Formula; Symmetry; Case; Theory; Mean atomic volume [Å³ per atom]
SnGeSi; P3̄m1; -0.75% [112̄0] uniaxial strain; GFN1-xTB (tight binding); 25.9